First-principles data

rev-vdW-DF2 run on MoCl on O-precovered Mo(110) (10.7 O/nm²), supercell area of 1.12 nm² (remark: the layer rearranges into a higher form than its reference, and a lower one may exist; the layer has a lower arrangement that the search missed) finished: nearest-neighbour distance from adsorbate Mo to surface Mo = 2.45 Å, nearest surface Mo distance from adsorbate Cl = 2.62 Å, d(Mo–Cl) in the adsorbate = 2.34 Å